Calculated properties

Crystal  Symmetry  Case  Theory  Result
In2SbSe  P4/mmm  in the In2SbTe lattice  DFT (PBEsol)  lowest optical phonon at the zone centre (negative if imaginary) -37.42 cm⁻¹
YCu2Sn  Fm-3m  -  DFT (PBEsol)  lowest optical phonon at the zone centre (negative if imaginary) 114.3 cm⁻¹; electron-phonon coupling constant λ 0.330; electrons' mean free path at 300 K 10.40 nm
ZrTiGe2Te2  P4mm  -  DFT (PBEsol)  lowest optical phonon at the zone centre (negative if imaginary) 97.42 cm⁻¹
2H-YCuO2  P63/mmc  under biaxial strain of +1.6% in the (10-10) plane  DFT (PBEsol)  lowest optical phonon at the zone centre (negative if imaginary) 42.29 cm⁻¹; mean lattice thermal conductivity at 300 K 18.60 W/(m K); lattice thermal conductivity across the c axis at 300 K 15.41 W/(m K); lattice thermal conductivity along the c axis at 300 K 24.99 W/(m K); mean lattice thermal conductivity at 300 K with a single isotope of each element 18.90 W/(m K)